When Bi migration by the vacancy mechanism in Ag (space group Fm-3m) (on Ag's site, paired with a vacancy of Ag) is calculated with DFT (r2SCAN), the Q_Bader(Bi), lowest-energy state is 0.18 e, the μ(Bi) in the lowest-energy state is 0 Bohr magnetons, the defect-induced volume change upon relaxation, lowest-energy state is 5.9 Å3 and the shortest Bi–Ag interatomic distance in the most stable configuration is 2.92 Å.
We ran hybrid DFT (HSE06) on a defect pair of a C atom occupying an As lattice site and Ga on the As site in ZB AsGa (charge 0, spin 1/2, about Cs symmetry, nucleus: Ga with 3 Ga at 2.38 to 2.52 Å, part of the defect and with the most spin) (remark: probably depends on the cell's size; the isotropic part lacks core polarization) and found that its smallest-magnitude principal value of the ⁶⁹Ga hyperfine tensor is 48.9 MHz, its middle principal value of A(⁶⁹Ga) by magnitude is -191 MHz and its gallium-69 hyperfine parameter along the principal axis of strongest coupling is -219 MHz.
We ran RPBE on Sc diffusion along the symmetric tilt grain boundary of hcp Ru with boundary plane (10-12) and tilt axis [1-210] (remark: the same calculation in r2SCAN missed its lab check) and found that its E_seg relative to the most stable bulk Ru site (negative = bound) is -0.82 eV.
We ran r2SCAN+rVV10 on antipolar orthorhombic (Pbca) Hf0.5Zr0.5O2 with Ba on 3.12% of the cation sites and compensating vacancies on 1.56% of the O sites (clamped to the polar phase's (001) plane at -3% biaxial strain, in its own lowest orientation, one quasi-random Zr16Hf15BaO63 cell) and found that its V per cation is 33.20 Å3 and its average in-plane normal stress, (σ1 + σ2)/2, tension positive is -3.7 GPa.
When an N atom (bonded to 2 Si at 1.67 to 1.73 Å and 1 Al at 1.85 Å; bonded to the added Al; 2.9 Å into the amorphous Si3N4 from the interface) at a Si dangling bond (backed by three N) with Al in place of the Si (charge -3; spin moment 1 μB; 2.1 Å into the amorphous Si3N4 from the interface) in a stack of layer of SiO2 on top of Si3N4 is calculated with PBEsol ΔSCF on HSE06 geometries (remark: atoms' shifts narrowly missed their lab check; one small model of the interface), the N 1s ΔBE, initial-state part (with defect minus without, same atom) is -2.42 eV and the core-hole screening contribution to the N 1s shift with respect to the same atom in the absence of the defect is -0.15 eV.
We ran CCSD(T)//ωB97X-D3(BJ) on Rh(CH2CHCH2)(CO)2 + PH3 → RhH(CH2CHCH2)(PH2)(CO)2 (gas phase, oxidative addition) (remark: the same calculation in ωB97M-V missed its lab check on transition metals' reaction enthalpies; a species has a lower, rearranged form) and found that its enthalpy change from reactants to products at 298 K is 16.7 kJ mol⁻¹.
When a W atom (bonded to 6 Cl, and to O of the surface) of intact adsorbed WCl6 on amorphous HfO2 surface with OH at an areal density of 6.7 nm⁻² (θ = 0.84 nm⁻²) is calculated with r2SCAN ΔSCF on r2SCAN+rVV10 geometries (remark: not checked against measurements; one small patch, and a learned potential made the glass; at best metastable, as a reacted form is lower; a bond of the surface opens; less sure, as electrons probably drifted into a level that the hole pulls down; less sure for a transition metal in a compound), the W 4f7/2 CLS relative to W coordinated to 6 Cl in an isolated WCl6 molecule is -3.13 eV and the final-state effect on the W 4f7/2 core-electron binding energy shift from W bonded to 6 Cl in gaseous WCl6 is -1.18 eV.
We ran HSE06 on r2SCAN geometries on a Ga atom (bonded to 4 O at 1.81 to 1.89 Å) (the lower in coupling of 2 such) in amorphous Ga-Zn oxide (Ga:Zn = 1:1) (defect-free, quenched sample 5) (remark: such values missed their lab check; a learned potential made the glass) and found that its ⁷¹Ga quadrupole coupling constant (C_Q) is -15.4 MHz.